crystal & space group & system & experiment & theory & remark & result \\
\hline
GaInSb2 & P3m1, no. 156 & 1 + 1 superlattice & - & PET-MAD-S 1.6 (machine-learned potential) & - & polycrystalline shear modulus in the Voigt-Reuss-Hill approximation 24.62 GPa; Young's modulus E in the Hill approximation 62.35 GPa; highest phonon frequency at q = 0 for the cell used in the calculation 204.2 cm^-1; VRH Poisson's ratio 0.266; calculated Vickers hardness (empirical relation) 3.718 GPa; longitudinal wave velocity of the polycrystalline aggregate 3.729 km s⁻¹ \\
magnesium metastannate & R3m, no. 160 & - & - & DFT (PBEsol) & - & E_form -2.02 eV atom⁻¹ \\
CdHgS3Zn & P3m1, no. 156 & - & - & DFT (PBEsol) & - & E_form -0.50 eV atom⁻¹ \\
tin disulfide & - & isolated sheet, two layers, turned 180°, S over Sn & - & HSEsol & - & electron affinity (EA) 5.17 eV \\
Al2MnNi & P4/mmm, no. 123 & - & - & DFT (PBE) & - & a-axis lattice constant 2.801 angstrom; length of lattice vector c 6.419 angstrom; theoretical density 5.525 g/cm3; average nearest-neighbor distance 2.526 angstrom; average bond length from Al to its 13 closest atoms 2.666 angstrom \\
O4SnZr & P2_1/c, no. 14 & - & - & mBJ & - & calculated VBM–CBM gap 4.08 eV \\
Li2NaRbSe4 & P-3m1, no. 164 & 2 + 2 superlattice & - & PBE+D3(BJ) & - & calculated VBM–CBM gap 0.55 eV \\
CeCuP2Zn & P3m1, no. 156 & - & - & PET-OMat-S (machine-learned potential) & - & E_form -0.75 eV atom⁻¹ \\
AsGaInSb & R3m, no. 160 & - & - & r2SCAN meta-GGA & doubtful: it includes the strain energy of another functional's geometry & E_form -0.33 eV atom⁻¹ \\
Ag2As2EuSr & P-3m1, no. 164 & - & - & DFT (PBEsol) & - & average DOS within approximately ±0.4 eV of the Fermi level 0.758 states/eV per atom; spin polarization ratio near the Fermi energy 72.85 %; maximum local spin moment 6.579 μ_B \\
HfNb2Si8Ti & Amm2, no. 38 & - & - & DFT (PBEsol) & - & E_form -0.57 eV atom⁻¹ \\
CeCu2GeSi & I4mm, no. 107 & - & - & r2SCAN meta-GGA & - & average DOS within approximately ±0.4 eV of the Fermi level 1.026 states/eV per atom; spin polarization ratio near the Fermi energy 64.94 %; maximum local spin moment 0.539 μ_B \\
Ge3Sn & P3m1 & - & - & rSCAN & - & average DOS within approximately ±0.4 eV of the Fermi level 0.080 states/eV per atom \\
S3SeW2 & P3m1, no. 156 & - & - & DFT-LDA & - & hole effective mass (harmonic mean over directions) 0.686 m0 \\
GaZnSb & F-43m & - & - & DFT (PBE) & - & calculated VBM–CBM gap 0.00 eV \\
AlAsGaP & P-4m2, no. 115 & 4 + 4 superlattice & - & DFT (PBEsol) & - & mean atomic volume 21.5 Å^3/atom \\
GaNV2 MAX phase & - & - & - & PET-MAD-S 1.6 (machine-learned potential) & doubtful: it relaxed to a cell whose proportions differ from the given one's by over 8% & E_form -0.89 eV atom⁻¹ \\
AlInGaP3 & Pm & 1 + 1 superlattice & - & GFN1-xTB (tight binding) & - & polycrystalline shear modulus in the Voigt-Reuss-Hill approximation 33.11 GPa; Young's modulus E in the Hill approximation 86.02 GPa \\
BrClN2Th2 & P4mm, no. 99 & 1 + 1 superlattice & - & DFT (PBEsol) & - & average high-frequency dielectric constant 6.355; mean long-wavelength refractive index 2.521; birefringence (n_e − n_o) -0.171 \\
rutile vanadium dioxide & P4_2/mnm, no. 136 & - & a = 4.53, c = 2.869 Å (VO2 (R), rutile, polycrystal), density = 4.65 g/cm³ (tetragonal, theoretical density) & r2SCAN meta-GGA & - & a-axis lattice constant 4.545 angstrom; length of lattice vector c 2.836 angstrom; theoretical density 4.702 g/cm3; average nearest-neighbor distance 1.914 angstrom; average bond length from V to its 6 closest atoms 1.919 angstrom \\
SSe2TeZn4 & Pm, no. 6 & 1 + 1 superlattice & - & DFT (PBEsol) & - & average bond length from Te to its 4 closest atoms 2.574 angstrom; average bond length from S to its 4 closest atoms 2.359 angstrom \\
Sb4S2TeSeI4 & Pm & 1 + 1 superlattice & - & PET-MAD-S 1.6+D3(BJ) (machine-learned potential) & - & E_form -0.48 eV atom⁻¹ \\
SnSTe & - & sheet, two layers, parallel, Te over Sn & - & optB86b-vdW & - & calculated VBM–CBM gap 0.00 eV \\
Ga2InO6Sc & R3, no. 146 & 1 + 1 superlattice & - & r2SCANh & - & calculated VBM–CBM gap 4.35 eV \\
indium monosulfide & - & isolated sheet, two layers, turned 180°, S over S & - & PBE+D3(BJ) & - & ionization potential (IP) 6.20 eV \\
Mg2O2SSe & R3m, no. 160 & 1 + 1 superlattice & - & DFT (PBEsol) & - & average DOS within approximately ±0.4 eV of the Fermi level 0.246 states/eV per atom \\
Co4Mn2SbTi & P4/mmm, no. 123 & 1 + 1 superlattice & - & DFT (PBEsol) & - & magnetic moment per atom 1.37 Bohr magnetons per atom \\
SeTeV & - & isolated sheet, two layers, turned 180°, Se over a hollow & - & DFT (PBE) & - & maximum local spin moment 0.859 μ_B \\
Ta6BSi2 & P-62m & - & - & PET-OMAD-S (machine-learned potential) & - & polycrystalline shear modulus in the Voigt-Reuss-Hill approximation 107.6 GPa; Young's modulus E in the Hill approximation 274.7 GPa; C11 344.0 GPa; C12 138.5 GPa; C13 140.1 GPa; C33 318.0 GPa \\
Na2Sb2S3Se & Imm2 & - & - & DFT (PBE) & - & mean atomic volume 23.3 Å^3/atom \\
C2HfN2Zr3 & Cmmm, no. 65 & 1 + 1 superlattice & - & r2SCAN meta-GGA & - & E_form -1.60 eV atom⁻¹ \\
GaInS2 & - & isolated sheet, two layers, parallel, S over In & - & HSE06 hybrid DFT & - & calculated VBM–CBM gap 2.38 eV \\